a TiGe2/GaAs (100) stack was studied in r2SCAN with HSE06 band edges (remark: this method failed a lab check: a barrier's change between two contacts on one III–V crystal; this method failed a lab check: a barrier's change between two nitrides or other such compounds on Si or Ge), where its E_c − E_F at the interface equals 0.474 eV and its E_F − E_v at the interface equals 0.751 eV.
a rhombohedral RbLuS2 (10-14)/trigonal BaMg2Sb2 (10-11) junction was studied in r2SCAN+rVV10 with HSE06 band edges, where its valence-band edge of RbLuS2 above that of BaMg2Sb2 equals -1.64 eV and its conduction-band edge of RbLuS2 above that of BaMg2Sb2 equals 0.430 eV.
fcc Cu (110) grown on orthorhombic P2O5 (100) was studied in r2SCAN+rVV10, where its shortest interatomic distance across the interface equals 2.26 angstrom and its interface dipole barrier equals 0.661 eV.
R-3m CsICl2(01-12) on P63/mmc MoTe2(0001) was studied in r2SCAN+rVV10, where its interface separation energy equals 0.182 J/m^2, its shortest interatomic distance across the interface equals 3.57 angstrom and its interface dipole barrier equals 0.0676 eV.
I41/amd YVO4(100) on I-42d AgAlTe2(101) was studied in r2SCAN+rVV10, where its interface separation energy equals 0.437 J/m^2, its shortest interatomic distance across the interface equals 1.81 angstrom and its interface dipole barrier equals -0.470 eV.
Within r2SCAN+rVV10, Ta(110) on Hf-ended SrHfO3(101) (orthorhombic perovskite structure) is found to have an equilibrium interfacial distance d_0 of 2.24 angstrom.
face-centered cubic Al (111) deposited on trigonal CaO2H2 (0001) was studied in r2SCAN+rVV10 with HSE06 band edges (remark: this method failed a lab check: a barrier's change between two metals on one substrate), where its E_c − E_F at the interface equals 3.80 eV and its E_F − E_v at the interface equals 2.34 eV.
face-centered cubic Al (100) deposited on tetragonal PbTiO3 (210), fit 3 was studied in r2SCAN+rVV10 with HSE06 band edges (remark: this method failed a lab check: a barrier's change between two metals on one substrate), where its E_c − E_F at the interface equals 0.442 eV and its E_F − E_v at the interface equals 2.42 eV.